DFT results

GeSi3 (space group P-4m2, tetragonal), iodine-for-germanium substitution, ordered alloy by DFT-HSE06 → distance from the I atom to its nearest neighbour, Si (charge +2) 2.72 Å, displacement of the I atom from the lattice site (charge +2) 0.04 Å, distance from the I atom to its nearest neighbour, Si (charge +1) 2.71 Å, displacement of the I atom from the lattice site (charge +1) 0.09 Å, distance from the I atom to its nearest neighbour, Si (charge 0) 2.68 Å, displacement of the I atom from the lattice site (charge 0) 0.32 Å